Computed values

According to SevenNet-0 (machine-learned potential), NbNi2Al (space group P63/mmc) has a lowest zone-center optical phonon frequency (negative if imaginary) of 71.19 cm^-1.